AgMg$_2$GaTe$_4$ (Pmn2$_1$) | r2SCAN+rVV10 | shear modulus: 14 GPa | Young's modulus: 38 GPa
V3Mo3Si2 (R32) | DFT-r2SCAN | shear modulus: 139 GPa | Young's modulus: 350 GPa
Ni$_2$(TeO$_3$)Cl$_2$ (P2$_1$/m) | r2SCAN+U+rVV10 | shear modulus: 27 GPa | Young's modulus: 71 GPa
manganese(II) selenite (Pnma) | r2SCAN+U | shear modulus: 43 GPa | Young's modulus: 111 GPa